With transition-state theory on rev-vdW-DF2//r2SCAN+rVV10, we obtain for the reaction O-[C4H12NSi]* + Ru(EtCp)2 → O-Ru(EtCp)* + [C4H12NSi]EtCp (Ru(EtCp)2 = bis(ethylcyclopentadienyl)ruthenium) at a full inhibitor layer of bis(dimethylamino)dimethylsilane (bound by SiMe2(NMe2)2 + H* → SiC4H12N* + C2H7N; 2.0 per nm²), less one molecule per cell, on β-Si3N4(0001) slab carrying 6.0 OH and 6.0 NH surface groups per nm² (1.50 nm² supercell, gas pressure 10 Pa) (remark: not checked against measurements; from a constrained structure, not a true saddle; the slab has a lower form; with estimated vibrations) a log10 k_fwd (k_fwd in s⁻¹, adsorbed reactant) at 250 °C of -45.4. With transition-state theory on rev-vdW-DF2//r2SCAN+rVV10, we obtain for the reaction O-H* + Mo(PhEt)2 → O-Mo(PhEt)(PhEt·H)* (Mo(PhEt)2 = bis(ethylbenzene)molybdenum) at a full inhibitor layer of acetic acid (bound by AcOH + OH* → C2H3O2* + H2O; 3.4 per nm²) on amorphous SiO2 with 4.1 OH per nm² (1.45 nm² cell, gas at 10 Pa) (remark: not checked against measurements; a spectator ligand has slipped on or left its metal; one patch of a glass that a learned potential made; the slab has a lower form; with estimated vibrations) a log10 k_fwd (k_fwd in s⁻¹, adsorbed reactant) at 250 °C of -5.8.